| formula | theory | result |
|---|---|---|
| orthorhombic Mg₂SiO₄ (010)/orthorhombic SrCaSn (100) heterojunction | r2SCAN+rVV10 with HSE06 band edges | valence-band edge of the film above that of the substrate -5.38 eV; conduction-band edge of the film above that of the substrate 0.779 eV |
| B1 MgO (100)/monoclinic BaBiO₃ (111) heterojunction | r2SCAN+rVV10 with HSE06 band edges | valence-band edge of the film above that of the substrate -1.25 eV; conduction-band edge of the film above that of the substrate 4.86 eV |
| cubic Li₂AgSb (110)/trigonal ZrS₂ (0001) heterojunction | r2SCAN+rVV10 with HSE06 band edges | valence-band edge of the film above that of the substrate 1.83 eV; conduction-band edge of the film above that of the substrate 0.821 eV |
| hexagonal TiB₂ (0001) grown on fcc Cu (100), coincidence cell 4 | r2SCAN+rVV10 | ideal work of separation (W_sep) 4.45 J/m²; shortest interfacial contact distance 2.52 Å; V_CPD 0.328 eV |